Computed values

We ran transition-state theory on optB88-vdW//r2SCAN+rVV10 on the reaction [C2H3O2]* + Hf(MeCp)2Me2 → Me* + [C2H3O2]Hf(MeCp)2Me (Hf(MeCp)2Me2 = dimethylbis(methylcyclopentadienyl)hafnium) at a full inhibitor layer of acetic acid (bound by AcOH + NH2* → C2H3O2* + NH3; 4.3 per nm²), less one molecule per cell, on amorphous Si<sub>3</sub>N<sub>4</sub> with 4.3 NH<sub>2</sub> and 4.3 NH per 100 Å² of surface (in-plane cell area 1.16 nm², pressure of the gas 10 Pa) (remark: not checked against measurements; its edge-sharing tetrahedra may be unusually reactive; one patch of a glass that a learned potential made; the slab has a lower form; with estimated vibrations) and found that its Arrhenius activation energy of the gaseous product's desorption step, 250 °C is 0.97 eV and its log10(k<sub>des</sub>/s⁻¹) of the gaseous product at 250 °C is 9.9.
We ran ωB97M-V/SMD//B3LYP-D4 on the aqueous cleavage of the Ge-H bond of GeH(GeH3)(OH)-H (a cluster model of germanium) by F⁻ (3 further explicit waters, etchant at 1 mol/L, associative path) (remark: this method missed its lab check; no saddle was found, so a constrained structure stands in for it) and found that its ΔG of TS2 vs. separated reactants (Ge–H cleavage, 25 °C) is 145.8 kJ mol⁻¹.
We ran ωB97M-V//ωB97X-D3(BJ) on gaseous C7H4N (SMILES N#Cc1cc[c]cc1) (remark: not checked against measurements) and found that its IE_ad is 8.73 eV.
When an In atom (bonded to 6 O; 3.69 Å from the defect) at an O vacancy (charge +2; the missing O was bonded to 2 In and 1 Ga; nearest metals In at 2.3 Å, In at 2.3 Å, Ga at 2.4 Å, Zn at 2.6 Å and Zn at 3.4 Å) in a-In–Ga–Zn–O with cation ratio In:Ga:Zn = 4:2:3 is calculated with r2SCAN (remark: not checked against measurements; a learned potential made the glass; without the cell's charged background, about 0.2 eV higher per unit of positive charge; with the core hole its sign may differ), the initial-state In 1s core-level shift (CLS) from the mean In binding energy in the defect-free film is 0.23 eV and the initial-state In 1s core-level binding energy shift relative to the same atom in the defect-free structure is 0.17 eV.